{"formula": "SnBi2Te4", "case": "2D sheet, fixed GeBi2Te4 cell", "xc": "PBEsol", "min. optical phonon freq. at Γ (imag. as negative) [1/cm]": 27.30}